Simulation summary

niobium gallium carbide (Nb2GaC) (R3m) was studied in DFT (PBEsol), where its lowest optical phonon frequency at Γ (imaginary shown as negative) equals 114.1 cm^-1. MgCd5Te6 (C222) was studied in r2SCAN meta-GGA, where its lowest optical phonon frequency at Γ (imaginary shown as negative) equals 35.50 cm^-1, its average electronic part of the relative permittivity equals 6.957 and its polarization-averaged long-wavelength refractive index equals 2.638. Ni2PtAg3Bi6 (R-3) (ε_biax = +0.5% in the (0001) plane) was studied in DFT (PBEsol), where its lowest optical phonon frequency at Γ (imaginary shown as negative) equals 54.10 cm^-1. Within r2SCAN meta-GGA, Zr4V3CrGe4 (C2/m) is found to have a lowest optical phonon frequency at Γ (imaginary shown as negative) of 55.59 cm^-1. L12 Mn3Ge (+2.4% [001] uniaxial strain, lateral dimensions fixed) was studied in HSE06 hybrid DFT (remark: doubtful), where its lowest optical phonon frequency at Γ (imaginary shown as negative) equals 141.9 cm^-1. Within r2SCAN+D3(BJ), BiSbAs2 (R3m) ([1-100] axis strained uniaxially by +1%) is found to have a lowest optical phonon frequency at Γ (imaginary shown as negative) of 45.43 cm^-1. SrHOI (P6_3mc) (at p = 6 GPa) was studied in DFT (PBEsol), where its lowest optical phonon frequency at Γ (imaginary shown as negative) equals 37.16 cm^-1, its average electronic part of the relative permittivity equals 3.936, its polarization-averaged long-wavelength refractive index equals 1.984 and its birefringence (n_e − n_o) equals -0.034. HfTiMnIr (P4mm) was studied in HSE06 hybrid DFT, where its lowest optical phonon frequency at Γ (imaginary shown as negative) equals 125.5 cm^-1. ordered Mg1.5Zn0.5TiO4 (R-3m) was studied in rigid-ion Morse (force field), where its lowest optical phonon frequency at Γ (imaginary shown as negative) equals 165.4 cm^-1. RuCu2 (P-3m1) was studied in HISS, where its lowest optical phonon frequency at Γ (imaginary shown as negative) equals 101.7 cm^-1. Within DFT (PBEsol), rhombohedral divanadium trioxide (ε_biax = -1.2% in the (10-10) plane) (remark: doubtful) is found to have a lowest optical phonon frequency at Γ (imaginary shown as negative) of 220.2 cm^-1. Within DFT (PBEsol), ordered Cd0.6Hg0.4S0.8Te0.2 (Imm2) is found to have a lowest optical phonon frequency at Γ (imaginary shown as negative) of 17.77 cm^-1. rhombohedral potassium metaniobate ([1-100] axis strained uniaxially by +0.5%) was studied in r2SCAN meta-GGA (remark: doubtful: the cells may differ in a second way, such as a distortion that only some of them made, so their differences needn't come from the stated change), where its lowest optical phonon frequency at Γ (imaginary shown as negative) equals 185.1 cm^-1, its average lattice thermal conductivity at 300 K equals 9.164 W m-1 K-1, its κ_L perpendicular to c at 300 K equals 8.943 W m-1 K-1, its κ_L,c(300 K) equals 9.608 W m-1 K-1 and its average lattice thermal conductivity of the isotopically pure crystal at 300 K equals 9.219 W m-1 K-1. As measured, unstrained KNbO3 (orthorhombic, Amm2) has a thermal conductivity of 4 W/(m K). Within HSE06 hybrid DFT, V3Zn (Cmmm) is found to have a lowest optical phonon frequency at Γ (imaginary shown as negative) of 92.37 cm^-1. Within r2SCAN meta-GGA, ordered Cd0.4Hg0.6S0.6Se0.4 (Imm2) (ε_biax = -2.4% in the (001) plane) is found to have a lowest optical phonon frequency at Γ (imaginary shown as negative) of 14.84 cm^-1. orthorhombic VIr ([100] axis strained uniaxially by -1.5%) was studied in HSEsol, where its lowest optical phonon frequency at Γ (imaginary shown as negative) equals 132.9 cm^-1. HgZnCdSe3 (Cc) ([010] axis strained uniaxially by -1%) was studied in HSE06 hybrid DFT, where its lowest optical phonon frequency at Γ (imaginary shown as negative) equals 30.04 cm^-1. Within r2SCAN meta-GGA, CrIr3 (Pm-3m) (ε_biax = +1.5% in the (110) plane) is found to have a lowest optical phonon frequency at Γ (imaginary shown as negative) of 117.6 cm^-1. Ag2TlInI4 (P2/m) was studied in DFT (PBEsol), where its lowest optical phonon frequency at Γ (imaginary shown as negative) equals 18.16 cm^-1, its average electronic part of the relative permittivity equals 8.506 and its polarization-averaged long-wavelength refractive index equals 2.917. V2GaN (R-3m) was studied in DFT (PBEsol), where its lowest optical phonon frequency at Γ (imaginary shown as negative) equals 123.2 cm^-1, its phonon resistivity ρ_ph perpendicular to c at T = 300 K equals 28.41 micro-ohm cm, its 300 K lattice-scattering resistivity along c equals 27.89 micro-ohm cm, its dimensionless electron–phonon coupling λ_el-ph equals 0.670 and its electron mean free path λ (300 K) equals 2.754 nm. HfNb2Mn (Immm) was studied in MACE-MPA-0 (machine-learned potential), where its lowest optical phonon frequency at Γ (imaginary shown as negative) equals 105.8 cm^-1. In2Ga2NAs3 (R3m) was studied in PET-OMat-S (machine-learned potential), where its lowest optical phonon frequency at Γ (imaginary shown as negative) equals 36.27 cm^-1. ordered Mg0.5Hg0.5S0.25Se0.75 (P3m1) (using the Cd2Hg2SSe3 cell parameters) was studied in DFT (PBEsol), where its lowest optical phonon frequency at Γ (imaginary shown as negative) equals 21.64 cm^-1. Y2ZnAl3 (P3m1) was studied in PET-OMAD-S (machine-learned potential), where its lowest optical phonon frequency at Γ (imaginary shown as negative) equals 106.9 cm^-1.